First-principles data

PBEsol run on trigonal AgInAsCl (P3m1, #156), (0001) plane strained biaxially by -2% finished: average volume per atom = 26.7 Å^3/atom